formula & symmetry & case & theory & result & experiment \\
\hline
Cd2O(OH)2 & P-3m1 & - & a fit to the RPA's screening (on r2SCAN's bands) & screening parameter μ 1.37 Å⁻¹ & - \\
CdSb₂S₄ & Pnma & temperature: 300 & Boltzmann equation in PET-OMAD, on a structure that the potential relaxed and DFT didn't & mean LTC at 300 K (phonon Boltzmann equation, machine-learned force field) 1.00 W m⁻¹ K⁻¹; lattice thermal conductivity along the most conductive direction at 300 K from the Boltzmann transport equation with a machine-learned potential 1.78 W m⁻¹ K⁻¹; MLIP-BTE phonon thermal conductivity at 300 K, minimised over all directions 0.54 W m⁻¹ K⁻¹; ratio of maximum to minimum directional lattice thermal conductivity at 300 K from the Boltzmann transport equation with a machine learning interatomic potential 3.27; mean phonon thermal conductivity κph at 300 K for isotopically pure material (Boltzmann transport, machine-learned force field) 1.00 W m⁻¹ K⁻¹; mean relative phonon linewidth at 300 K (BTE, machine-learning potential) 6.0 % & - \\
Cu₃Si₅P₈ & Pmm2 & - & DFT-PBEsol & fully quasi-harmonic average linear thermal expansivity at 300 K using the PBEsol functional 4.5 10⁻⁶/K; magnitude ratio of negative to positive mode contributions to the CTE at 300 K (PBEsol) 21 % & - \\
strontium beryllium oxide (SrBeO₂) & Cmce & - & DD-r2SCANH with spin-orbit coupling & calculated energy band gap 7.68 eV & - \\
tin fluoride (Sn₃F₈) & C2/m & - & DFT-HSE06 & calculated energy band gap 4.62 eV & - \\
CuTe2Cl & P21/c & - & DFT-HSE06 & calculated energy band gap 1.19 eV & optical gap = 1.2 eV (single crystal, 298 K, spectral reflectance) \\
ScMoCN & P6₃mc & - & DFT-r2SCAN & ρ 6.51 g cm⁻³; cohesive energy per atom 6.56 eV/atom; DOS at the Fermi level 0.005 per eV per atom & - \\
potassium copper tantalum selenide (K₂CuTaSe₄) & Fddd & - & DFT-HSE06 & calculated minimum vertical gap between the valence and conduction bands 2.96 eV & - \\
potassium yttrium germanide (KYGe₄) & R3̄m & - & DFT-r2SCAN & enthalpy of formation -0.43 eV/atom & - \\
BaHSBr & P6₃mc & - & r2SCAN, of the electrons alone, at long wavelengths & birefringence 0.070; n 1.778 & - \\
bismuth bromide (Bi₄Br₃) & P3̄1m & - & r2SCAN+rVV10 & total magnetic moment per atom 0.00 μB/atom & - \\
rubidium hydride (RbH) & Pm3̄m & carriers: holes & a thermal average over PBEsol's bands (fitted to HSE06's) & m*h,cond (HSE06 bands) 0.551 mₑ & - \\